At the MACE-MPA-0 (machine-learned potential) level, B20 CoSi (No. 198) (biaxial ε_∥ = +3.6%, (001) plane) shows a lowest optical-branch frequency at the BZ center (negative for an imaginary mode) of 132.4 cm⁻¹.
At the r²SCAN level, GeSn₃ (No. 12) (at 2 gigapascals) shows a lattice parameter along the a axis of 14.70 Å, a lattice parameter b of 4.433 Å, a c-axis lattice parameter of 7.689 Å, a calculated density of 5.771 g/cc, a mean nearest-neighbor separation of 2.638 Å and a mean distance d_avg of the 4 nearest atoms from the Sn site of 2.752 Å.
According to optB86b-vdW, Ti₂CN (No. 166) (at 2.5 gigapascals) has a density of states N(E) averaged over approximately E_F ± 0.2 eV of 0.325 states/eV per atom and a Fermi velocity averaged over the Fermi surface of 6.083 10⁵ m/s.
At the SevenNet-0 (machine-learned potential) level, RhCoCuNi (No. 5) shows a V/N of 12.1 Å3/atom.